When a free-standing (110) film of 2 cation layers cut from polar orthorhombic (Pmn21) HfO2 (indexed on a 3.4 × 5.1 × 3.8 Å cell, bare) is calculated with r²SCAN+rVV10 (remark: not checked against measurements), the diagonal component of the surface stress tensor along the 7.23 Å cell edge (tension positive) is 5.05 N/m, the tension-positive surface stress at right angles to the cell's 7.23 Å side is 4.35 N/m and the absolute shear surface stress along the 7.23 Å lattice vector is 0.68 N/m.